With r²SCAN, we obtain for an O atom (bonded to 3 In at 2.10 to 2.16 Å) in amorphous InGaO_x (In/Ga = 3/1) (defect-free, melt-quenched sample 6) (remark: such values missed their lab check; a learned potential made the glass) a C_Q(¹⁷O) of 3.95 MHz and an EFG asymmetry parameter η of 0.19. With BEEF-vdW on rev-vdW-DF2 geometries, we obtain for an ordered monolayer of the phosphonic acid C18H39O3P (R-PO(OH)2 → RPO3H* + ½ H2, R = octadecyl) on clean Al(111) (coverage 3.63 molecules nm⁻², 1 per surface cell) (remark: not checked against measurements; a thicker slab binds a little more weakly) a reaction energy per molecule relative to the uncoated surface and gas-phase molecules (negative = favorable) of -3.35 eV. Calculations on the band of the symmetric Si-C stretch of CH3 bonded to Si (one mode per cell) at the reacting site after the step Hf-O-H* + SiMe3(NMe2) → Hf-O-SiMe3* + HNMe2 (earlier: HfCl4 binds at O-H and loses Cl as HCl, then H2O replaces the grafted group's Cl with OH, releasing HCl (three times)) on α-cristobalite SiO2(101) with 4.9 single silanols per nm² (1.6 nm² cell) with r²SCAN+rVV10 (remark: the product may have lower forms) yield a mean internuclear distance r of the bonds taking part in the stretch of 1.865 Å and an interatomic force constant along the bond axis, from the Cartesian Hessian of 14.8 eV/Å². Calculations on Pt on Ge's site in cristobalite-like GeSe2 (I-42d) (with the pure elements as reservoirs) with HSE06 (remark: a hybrid suits this metal reservoir poorly; not checked against measurements) yield a formation energy ΔE_f with the Fermi level at the center of the bandgap of 1.59 eV, a favoured charge state with the Fermi energy at the middle of the band gap of -1 e, a formation energy in the -1 charge state with the Fermi level at the valence band maximum of 2.81 eV, a formation energy in the -2 charge state with the Fermi level at the valence band maximum of 4.54 eV, a formation energy in the -3 charge state with the Fermi level at the valence band maximum of 6.75 eV and a formation energy in the -4 charge state with the Fermi level at the valence band maximum of 9.15 eV. With r²SCAN, we obtain for In migration by the vacancy mechanism in VN (P-6m2) (starting from In on N's site and a vacancy of N, whose lowest pair has In moved to V's site) (remark: not checked against measurements; a structure wasn't relaxed in its final electronic state; an upper bound; activation energies built on it missed their lab check) a barrier to migration parallel to the (001) plane of 3.91 eV, an E_m (3D), upper bound of 4.08 eV and an energy of the highest solute–vacancy exchange transition state above the lowest-energy solute–vacancy pair of 1.96 eV. Calculations on a Si vacancy near the interface of a HfO2/SiO2 bilayer on Si0.5Ge0.5(001) strained to match Si (7.4 Å deep in Si0.5Ge0.5, measured from interface 1 (upper (001) face of Si0.5Ge0.5 against SiO2), 4 Si neighbours) with HISS (remark: one site in one model; a metastable level in HSE06; a nearby site is lower; a lower state of another sort isn't counted; not converged with the cell's size; the same calculation in HSE06 missed its lab check) yield an E_t − E_v (0/-1), Si0.5Ge0.5 of 0.32 eV. With G0W0@ωB97X-D3(BJ)//ωB97X-D3(BJ), we obtain for gaseous InMe2Ph (name: dimethyl(phenyl)indium) (remark: not checked against measurements) a negative of the energy of occupied level 20 relative to vacuum, counted from the highest, degenerate levels grouped of 26.0 eV. Calculations on the Sn_Hf-H_i complex in monoclinic HfO2 (total magnetic moment 1 μB for q = -2 and 0 μB for q = -3) with HISS (remark: one charge is never the lowest (negative U); the pair isn't bound at some charges; this method missed its lab check) yield a (-3/-2) defect level above the top of the valence band of 5.04 eV and a (-3/-2) defect level below the bottom of the conduction band of 1.53 eV. With ωB97X-D3(BJ), we obtain for the reaction HfF4(g) + SiH2Cl2(g) → Hf(SiHCl2)F3(g) + HF(g) (remark: an atom bridges the metal and another atom in the product) a Hf–Si internuclear separation for the new bond in the first-listed product of 2.67 Å, a Mayer bond order of the new Hf-Si bond in the first product of 0.74 and a Hirshfeld stockholder charge on the first product's hafnium atom of 0.80 e. Calculations on an In atom (bonded to 6 O; 3.08 Å from the defect) at an O vacancy with one H 4.4 Å away (charge +1; as H on metal; the missing O was bonded to 1 In and 2 Ga; the metals nearest to the vacant site are Ga at 2.1 Å, Ga at 2.5 Å, In at 2.7 Å, In at 3.1 Å and Ga at 3.2 Å) in amorphous InGaO_x (In/Ga = 2/1) with LAK on r²SCAN geometries (remark: such values missed their lab check, which had only other elements; a learned potential made the glass) yield an indium-115 quadrupolar coupling C_Q of 268 MHz. Calculations on Se_O in alpha-MoO3 (Pnma, no. 62) (at the 4c position, 1 × Mo at ⟨d⟩ = 1.67 Å) with HSE06 (remark: a lower state may be missing; a further charge may be stable) yield a most positive stable charge state of 6 e and a minimum stable charge state of 0.00 e. With transition-state theory with Eckart tunneling on ωB97M-V//ωB97X-D3(BJ), we obtain for Ta(CH3O)(CH3)3Cl + CH3OH → Ta(CH3O)2(CH3)3 + HCl (gas-phase protonolysis) (remark: this method missed its lab check on rates) a log10 rate constant (cm3 molecule-1 s-1, 100 °C, high-P limit) of -17.0, a log10 rate constant (cm3 molecule-1 s-1, 200 °C, high-P limit) of -16.5, a log10 rate constant (cm3 molecule-1 s-1, 300 °C, high-P limit) of -16.1 and a log10 rate constant (cm3 molecule-1 s-1, 400 °C, high-P limit) of -15.8. Calculations on the gas-phase dissociative ionization e⁻ + AlCl2(OPh) → AlCl2 + OPh⁺ + 2 e⁻ with CCSD(T)//ωB97X-D3(BJ) (remark: not checked against measurements) yield an E_th (thermochemical, 0 K) of 12.75 eV. With DD-PBE0 on HSE06 geometries, we obtain for the Sc_Hf-Sr_Hf complex in HfZrO4 (Pc, no. 7) (polar orthorhombic phase, Hf and Zr in alternate (001) planes, charge 0, spin 1/2, about C1 symmetry, nucleus: O with 2 Hf at 2.04 to 2.13 Å and 1 Zr at 2.16 Å, 4.56 Å from the atom with the most spin) (remark: a lower, rearranged state exists) a ¹⁷O Fermi contact term of -2.49 MHz, a ¹⁷O anisotropic hfi parameter (A∥ − a)/2 of -2.94 MHz, an e²qQ/h for ¹⁷O of 1.42 MHz and an atomic spin population (Voronoi partitioning) of 0.016 electrons. Calculations on the second transition state in the aqueous cleavage of the Ge-Ge bond of Ge(GeH3)(OH)2-GeH3 (a cluster model of germanium) by HF (6 further explicit waters, etchant at 1 mol/L, associative path; at this point: Ge-Ge breaks) with B3LYP-D4/C-PCM yield an internuclear distance of the scissile Ge–Ge bond to the leaving group of 3.598 Å and an absolute value of the imaginary frequency of 40 cm⁻¹. With r²SCAN on HSE06 geometries, we obtain for the Be_Ga-C_O complex in β-Ga2O3 (charge 0, spin 1/2, on the Ga site with 4 O at a mean 1.84 Å and the O site with 3 Ga at a mean 1.87 Å, about C1 symmetry, nucleus: Ga with 4 O at 1.83 to 1.87 Å, 4.75 Å from the atom with the most spin) (remark: this charge is never the stable one; the isotropic part lacks core polarization; in a test radical the isotropic part was over 25% off the all-electron value) an isotropic hf interaction constant a of ⁶⁹Ga of 26.1 MHz and an axial hyperfine coupling constant b of ⁶⁹Ga (with A∥ = a + 2b) of 1.46 MHz. With r²SCAN+rVV10, we obtain for HfCp(NMe2)3 adsorbed on fluorinated bixbyite In2O3(111), with 3.4 bridging F per nm² (molecularly adsorbed at 0.56 per nm²) (remark: a bond of the surface opens) a net atoms-in-molecules (Bader) charge on the adsorbate of 0.31 e and an adsorption-induced vacuum level shift of -1.05 eV. With r²SCAN molecular dynamics, we obtain for one impact of a neutral 15 eV Ar atom on p(2×1)-O/Mo(110) with O at 0.5 ML in 3-fold hollow sites (impact along the surface normal, aimed at 0.1 Å from the centre of the broadest gap between the top-lying atoms, b = 1.57 Å relative to Mo 0.1 Å below the top and b = 1.60 Å relative to Mo 0.1 Å below the top, slab at 0 K, depths from the host's highest atom, sign negative above it) (remark: one trajectory, not a mean) a net potential-energy increase ΔE_p after 1.3 fs of -0.04 eV, a net potential-energy increase ΔE_p after 8.9 fs of 0.00 eV, a net potential-energy increase ΔE_p after 16.6 fs of 0.38 eV, a net potential-energy increase ΔE_p after 24.5 fs of 1.82 eV, a net potential-energy increase ΔE_p after 33.1 fs of 6.11 eV and a net potential-energy increase ΔE_p after 40 fs of 10.42 eV. Calculations on the band of the scissor of GeH2 bonded to Ge and Si (one mode per cell) at the reacting site after the step Ge2H6(g) → Ge2H5* + H* (at the two atoms of one dimer (bare Si and bare Si)) on otherwise H-covered Si(001)-2×1 (2.4 nm² cell) with r²SCAN+rVV10 (remark: not checked against measurements; the product may have lower forms) yield a surface-normal component of the infrared intensity per cell of 16 km/mol. Calculations on an ordered monolayer of the amine C4H11N (R-NH2 → RNH2*, R = butyl) on clean β-Mo2N(001) (coverage 3.69 molecules nm⁻², 2 per surface cell) with rev-vdW-DF2 (remark: this kind of calculation missed its lab check; r2SCAN+rVV10's magnetism here may be an artefact) yield a height of the monolayer's topmost atom above that of the uncoated surface, excluding hydrogen atoms of 5.7 Å. With DD-PBE0 on HSE06 geometries, we obtain for the C_N-Mg_Al complex in AlN (charge +1, spin 1/2, about C1 symmetry, nucleus: Al with 4 N at 1.87 to 1.96 Å, 2.91 Å from the atom with the most spin) (remark: this charge is never the stable one; the isotropic part lacks core polarization) a ²⁷Al isotropic hyperfine coupling constant of 38.9 MHz and a ²⁷Al dipolar hyperfine coupling b (A_∥ = a_iso + 2b) of 3.81 MHz. With RPBE on r²SCAN geometries, we obtain for Ni_i in Ta5N6 (P6_3/mcm, no. 193) (remark: not checked against measurements) a Ni defect formation energy (reference: elemental bulk Ni) of 2.60 eV. With r²SCAN ΔSCF on r²SCAN+rVV10 geometries, we obtain for a C atom (in C5H5; bonded to H and 2 C, and to Pd of the surface; one of 5 alike) of reacted MgCp2 (split into C5H5Mg (on Pd) and C5H5 (on Pd)) on clean Pd(111) (adsorbed at a surface density of 0.95 × 10¹⁴ per cm²) (remark: its lab check passed, but had no case like this; other products may be lower) a BE(C 1s) relative to the Fermi edge with single-line experimental calibration of 284.08 eV. With HSE06 ΔSCF on r²SCAN+rVV10 geometries, we obtain for a surface Zr atom (bonded to 6 O, and to O of the adsorbate; 1.4 Å below the adsorbate-free surface's top heavy atom; one of 3 alike) beside intact adsorbed W(CO)6 on bare monoclinic ZrO2(-111) (coverage 0.75 per nm²) (remark: its lab check passed, but had no case like this; its calibration, in a metal, may not carry over; less sure, as electrons probably drifted into a level that the hole pulls down; less sure for a transition metal in a compound) an E_B(Zr 3d5/2) (adsorbate-free surface E_vac = 0, calibrated to one experimental line) of 186.80 eV.